Computed values

We ran r2SCAN on Pt incorporated on the Ga sublattice in monoclinic gallium sesquioxide (Ga site surrounded by 6 O atoms averaging 2.00 Å away, m_tot(q = 0) = 1 μB, m_tot(q = -1) = 0 μB) (remark: one charge would lose its carrier to a band; the host also self-traps holes; from an extrapolated curve; such barriers missed their lab check, and real ones can be far lower) and found that its Marcus-theory energy barrier to hole capture, initial charge -1 is 0.90 eV.